{"formula": "KSnP", "sg": "P3m1", "xc": "r2SCAN+rVV10", "magnetic moment per atom [μB/atom]": 0.0}
{"formula": "La3AgSiS7", "sg": "P63, No. 173", "xc": "r2SCAN, of the electrons alone, at long wavelengths", "refractive index (RI)": 2.550, "linear birefringence": 0.012}